Calculated properties

[GGA-PBEsol] RbIrS2 (R-3m): hole effective mass mh* harmonically averaged over directions = 0.802 mₑ, Hill-averaged shear modulus GH = 44.12 GPa, E_Hill = 111.3 GPa, single-crystal elastic constant C11 = 181.5 GPa, single-crystal elastic constant C12 = 53.19 GPa
[TM] InScMo2O8 (P-3m1, no. 164): mean atomic volume = 17.5 Å³/atom
[r2SCAN+SOC] AlInGa4P4Sb2 (P1, no. 1): average electron effective mass = 0.23 mₑ
[r²SCAN] TaNbRu4Rh2 (P4/mmm, no. 123): cell parameter a = 5.452 Å, length of lattice vector c = 3.895 Å, density = 12.68 g/cc, mean NN distance = 2.720 Å
[LDA] Ta5TiCN5 (P3m1): density of states within about 0.4 eV of the Fermi energy = 0.424 states/eV per atom
[r²SCAN] MgPb2Br5Cl (Cm, no. 8): average of the 6 shortest interatomic distances from the Mg site = 2.697 Å
[r²SCAN] Ba2Sb2O7 (Imma, no. 74): mean atomic volume = 14.8 Å³/atom
[rVV10] Hf4S5Te3 (P3m1, no. 156), using the Ti4S5Te3 cell parameters: density of states within about 0.4 eV of the Fermi energy = 0.301 states/eV per atom